We ran PBEsol on Ag2Au8Sc (100) [No. 12] (film thickness 14.3 Å) and found that its surface energy is 1.18 J/m². When B4Pd5Pt [No. 5] is calculated with PET-OMAD-S (machine-learned potential), the shear modulus (Hill average) is 74.36 GPa, the Young's modulus (Hill average) is 200.2 GPa, the highest zone-centre vibration of the computed cell is 605.5 cm⁻¹, the energy of mixing from Pt3B2 and Pd3B2 in the R-3c structure is -5.841 meV/atom, the Poisson's ratio (Hill average) is 0.346 and the longitudinal speed of sound in a polycrystal is 5.374 km/s. When Ag_Zn in orthorhombic zinc silicon nitride (1 out of 8) is calculated with r²SCAN+D4, the net spin moment of the cell is 1 μB and the largest spin moment on one atom is 0.266 μB. We ran MACE-MPA-0+D3(BJ) (machine-learned potential) on O2SrTl2 [No. 166] and found that its bulk modulus is 23 GPa. When Ge2PtRh (010) [No. 31] (film thickness 5.5 Å) is calculated with PBEsol, the density of states within about 0.2 eV of the Fermi level is 0.655 states/eV per atom. We ran r2SCAN on O substituting for N (next to 3 Sc and 3 Ti) in Sc3Ti5N8 [R-3m] (6.25% O) and found that its lattice constant a is 6.107 Å, its lattice constant c is 14.99 Å, its mean distance from the doped site to its 6 nearest neighbours is 2.204 Å and its change in volume per atom is 0.054 %. When C2N6Nb3Ti5 [No. 6] is calculated with HSE06, the density of states within about 0.4 eV of the Fermi level is 0.307 states/eV per atom. When AgIrSc2 (110) [No. 225] (film thickness 6.9 Å) is calculated with r2SCAN, the work function is 3.86 eV.